Benchmark for KNH2 (P21/m)

### Density
| source | value | notes |
|---|---|---|
| optB86b-vdW | 1.77 g/cm³ | calculated |
| rev-vdW-DF2 | 1.75 g/cm³ | calculated |
| r2SCAN | 1.75 g/cm³ | calculated |
| SCAN | 1.78 g/cm³ | calculated |
| HSE06+D3 | 1.84 g/cm³ | calculated |
| r2SCAN+D3 | 1.81 g/cm³ | calculated |
| PBEsol | 1.801 g/cm³ | calculated |
| vdW-DF3-opt2 | 1.78 g/cm³ | calculated |
| r2SCAN+rVV10 | 1.8 g/cm³ | calculated |
| lab | 1.65 g/cm³ | - |